Simulation summary

Task: estimate the PBEsol (partly with r2SCAN force constants) + T-matrix and Boltzmann transport result for a platinum dopant on a carbon site (Pt_C) in zinc blende silicon carbide (charge +1, 1 unpaired electron, no free-carrier scattering, 1e20 defects/cm³) (remark: the same calculation in r2SCAN missed its lab check on dopants that give free carriers; the defect's scattering is probably a little low; leaves out scattering by the defect's spin or reorientation; from a small supercell, whose images affect the defect strongly; rough, as it relaxed to another structure than r2SCAN's; that move may be an artifact of one k-point; rough, as its distortion may be an artifact of one k-point).
Answer: phonon thermal conductivity at 300 K with defect-induced force-constant changes but no mass difference 226 W/mK

Task: estimate the PBEsol (partly with r2SCAN force constants) + T-matrix and Boltzmann transport result for Ge on In's site in ZnInGaO4 [R3m] (ordered model, charge +1, no free-carrier scattering, 1e20 defects/cm³, averaged over directions) (remark: the same calculation in r2SCAN missed its lab check on dopants that give free carriers; the defect's scattering is probably a little low; the real, disordered material conducts heat much less well).
Answer: phonon thermal conductivity at 300 K with defect-induced force-constant changes but no mass difference 22.0 W/mK

Q: What does HSE06 (partly with r2SCAN force constants) + T-matrix and Boltzmann transport give for tantalum in an interstitial position (Ta_i) in cubic boron arsenide (charge +1, no free-carrier scattering) (remark: the same calculation in r2SCAN missed its lab check on dopants that give free carriers; rough, as it's largely extrapolated to long waves; from a small supercell, whose images affect the defect strongly)?
A: The lattice thermal conductivity (LTC) with 1 × 10^21 defects/cm^3 at T = 300 K is 18.3 W/mK.

Task: estimate the r2SCAN + T-matrix and Boltzmann transport result for interstitial B in C [Fd-3m] (charge +1, no free-carrier scattering) (remark: this method missed its lab check on dopants that give free carriers).
Answer: phononic thermal conductivity at 300 K with 1 × 10¹⁷ defects per cubic centimeter 2320 W/mK, phonon heat conductivity for 1 × 10¹⁸ defects per cubic centimetre at 300 K 2160 W/mK, lattice thermal conductivity at 300 K for a defect concentration of 1 × 10¹⁹ cm⁻³ 1430 W/mK and lattice thermal conductivity κL (300 K, 1e20 defects/cm³) 563 W/mK

Task: estimate the PBEsol (partly with r2SCAN force constants) + T-matrix and Boltzmann transport result for a hydrogen dopant on a nitrogen site (H_N) in hexagonal gallium nitride (neutral, H relaxed off the site, like an interstitial beside a vacancy, 1e20 defects/cm³) (remark: the same calculation in r2SCAN missed its lab check; from a small supercell, whose images affect the defect strongly).
Answer: κ_lat perpendicular to c at 300 K 79.7 W/mK and lattice thermal conductivity along the c axis at 300 K 77.9 W/mK

Q: What does PBEsol (partly with r2SCAN force constants) + T-matrix and Boltzmann transport give for Hf on Al's site in α-Al2O3 [R-3c] (charge +1, no free-carrier scattering, averaged over directions) (remark: the same calculation in r2SCAN missed its lab check on dopants that give free carriers; the defect's scattering is probably a little low; may not be converged in the phonon mesh)?
A: The phononic thermal conductivity at 300 K with 1 × 10¹⁷ defects per cubic centimeter is 36.4 W/mK, the phonon heat conductivity for 1 × 10¹⁸ defects per cubic centimetre at 300 K is 36.0 W/mK, the lattice thermal conductivity at 300 K for a defect concentration of 1 × 10¹⁹ cm⁻³ is 33.6 W/mK, the lattice thermal conductivity κL (300 K, 1e20 defects/cm³) is 24.9 W/mK and the lattice thermal conductivity (LTC) with 1 × 10^21 defects/cm^3 at T = 300 K is 10.6 W/mK.

Q: What does r2SCAN + T-matrix and Boltzmann transport give for substitutional iron (Fe_Si) in diamond cubic silicon (charge -1, 1 unpaired electron, no free-carrier scattering) (remark: this method missed its lab check on dopants that give free carriers; leaves out scattering by the defect's spin or reorientation; rough, as its electronic state depends on the k-points)?
A: The phononic thermal conductivity at 300 K with 1 × 10¹⁷ defects per cubic centimeter is 159 W/mK, the phonon heat conductivity for 1 × 10¹⁸ defects per cubic centimetre at 300 K is 141 W/mK, the lattice thermal conductivity at 300 K for a defect concentration of 1 × 10¹⁹ cm⁻³ is 101 W/mK and the lattice thermal conductivity κL (300 K, 1e20 defects/cm³) is 40.9 W/mK.

Q: What does HSE06 (partly with r2SCAN force constants) + T-matrix and Boltzmann transport give for P on Al's site in wurtzite AlN [P63mc] (charge +2, no free-carrier scattering, 1e20 defects/cm³, averaged over directions) (remark: the same calculation in r2SCAN missed its lab check on dopants that give free carriers; the defect's scattering is probably a little low)?
A: The phonon thermal conductivity at 300 K with defect-induced force-constant changes but no mass difference is 256 W/mK.